Calculated properties

Bi4Te3Se3 in R3m
functional: r2SCAN+rVV10 shifted to the HSE06 gap
real part of the refractive index at 589 nm with the electric field perpendicular to c: 6.83
index of refraction for c-polarized light (589 nm): 5.54

Cl₁₈Nb₆Rb₂V in R3̄
functional: r2SCAN+U shifted to the HSE06 gap
real part of the refractive index at 589 nm with the electric field perpendicular to c: 1.91
index of refraction for c-polarized light (589 nm): 2.01

GaP₂S₇Tl in C2
functional: r2SCAN shifted to the HSE06 gap
n(589 nm) nearly ⊥ ab: 2.42
n_b(589 nm): 2.52
n(589 nm) at 4° from the a axis: 2.60

Ba2LaMoO6 in P21/c
functional: r2SCAN+U shifted to the HSE06 gap
refractive index n for 589 nm light polarised normal to (001): 1.65
n_b(589 nm): 1.94
RI at 589 nm (along a): 1.96

K₂O₅PuRb in Immm
functional: r2SCAN shifted to the HSE06 gap
RI at 589 nm (along a): 2.02
n_b(589 nm): 1.97
index of refraction for c-polarized light (589 nm): 1.99

Cs4PdP2Se8 in P21/c
functional: r2SCAN+rVV10 shifted to the HSE06 gap
n(589 nm) at 28° from the a axis: 2.26
n_b(589 nm): 2.28
refractive index n for 589 nm light polarised at 29° to the c axis: 2.52

C₁₆H₁₄N₄O₆ in C2/c
functional: r2SCAN+rVV10 shifted to the HSE06 gap
n(589 nm) at 32° from the a axis: 1.54
refractive index n for 589 nm light polarised at 17° to the c axis: 2.05
n_b(589 nm): 2.19

LuNaTe₂ in P3̄m1
functional: r2SCAN shifted to the HSE06 gap with spin–orbit coupling
real part of the refractive index at 589 nm with the electric field perpendicular to c: 3.03
index of refraction for c-polarized light (589 nm): 2.71